Computed values

bilayer of BiTeCl (Cl-Bi-Te from the bottom) on BiTeCl (Te-Bi-Cl from the bottom) in AbC BcA stacking, site order: bottom to top, uppercase = anion
functional: optB86b-vdW
remark: not checked against measurements
valence band edge referenced to the upper vacuum level: -5.945 eV
CBM vs. vacuum (top surface): -4.176 eV

monolayer GaInSSe₂ in the α-In₂Se₃ structure (bottom to top: Se-Ga-S-In-Se), polar starting point (bottom metal in tetrahedra, top metal in octahedra), relaxed
functional: r2SCAN+rVV10
remark: not checked against measurements
valence band maximum at the Γ point with respect to the top-surface vacuum level: -6.471 eV
EC(Γ) − E_vac,top: -5.596 eV